intermetallic MgLa₂Y (space group I4̄m2) / HISS / calculated band gap: 0.00 eV
Ti₄GaC₂As (space group P6̄m2) / GGA-PBEsol / calculated band gap: 0.00 eV
intermetallic Cu₃Sn₂Bi (space group P6₃/mmc), Ge substitutional on Sn, substituted fraction x = 1/12 / r2SCAN+SOC / density of states within about 0.4 eV of the Fermi level: 0.388 states/eV per atom
intermetallic Cu₄Ni (space group I4/m) / rev-vdW-DF2 / density of states within about 0.4 eV of the Fermi level: 0.485 states/eV per atom
ordered W₀.₄Mo₀.₆Se₂, S substitutional on Se (site 2 of 5) in a sheet, substituted fraction x = 1/20 / LDA / electron affinity: 4.10 eV
VB (vanadium boride) (space group Pnma), neutral missing vanadium atom, vanadium-rich, 32 atoms/cell / HSE (remark: doubtful: it includes the strain energy of another functional's geometry) / defect formation energy: 5.65 eV
ScBi₂S₄Cl (space group C2/m), P substitutional on S (next to 1 Bi and 2 Sc), substituted fraction x = 1/12 / r²SCAN / lattice constant a: 12.46 Å / lattice constant b: 3.858 Å / lattice constant c: 8.979 Å / mean distance from the doped site to its 3 nearest neighbours: 2.745 Å / change in volume per atom: -0.058 %
BaCuAs (space group P213), (001) surface, 13.2 Å film / HSEsol / electron affinity: 1.94 eV
MgCo₂BiO₆ (magnesium cobalt bismuth oxide) (space group R3), neutral antisite Co on the Mg sublattice, 40 atoms/cell / GGA-PBEsol / density of states within about 0.4 eV of the Fermi level: 0.516 states/eV per atom / spin polarisation near the Fermi level: -5.52 % / net spin moment of the cell: 2.913 μB / largest spin moment on one atom: 2.434 μB
intermetallic Pt₃Au (space group Pmmm), neutral antisite Au on the Pt sublattice (next to 2 Au and 10 Pt), 32 atoms/cell / HSEsol / density of states within about 0.4 eV of the Fermi level: 0.835 states/eV per atom
BaYB₁₂ (barium yttrium boride) (space group P4/mmm), Ga substitutional on B (site 1 of 3), substituted fraction x = 1/24 / AM05 (remark: doubtful: it includes the strain energy of another functional's geometry) / substitution energy: 2.50 eV
InTe (space group Fm-3m), I substituting for Te, 1 in 16 / GGA-PBEsol (remark: doubtful) / substitution energy: 0.01 eV
Sr₄SnS₅ (strontium tin sulfide) (space group I4/m) / r²SCAN / calculated band gap: 1.95 eV
intermetallic ScTi₃ (space group Pmmn) / GAM (remark: doubtful: it includes the strain energy of another functional's geometry) / energy of formation: 0.06 eV/atom
intermetallic RuPt₂Ni₂Al₅ (space group P4mm), (110) face, 6.4 Å thick film / r2SCAN+rVV10 / work function: 4.88 eV
Rb₂AgVSe₄ (rubidium silver vanadium selenide) (space group Fddd), (100) face, 7.4 Å thick film / r²SCAN / surface energy: 0.69 J/m2